DFT results

When Ca3AlO (space group Pm-3m) is calculated with HSE06, the density of states within about 0.2 eV of the Fermi energy is 0.367 states/eV per atom.
When Zr2SSe2Te (space group P3m1) is calculated with r2SCAN+rVV10, the density of states within about 0.2 eV of the Fermi energy is 0.192 states/eV per atom.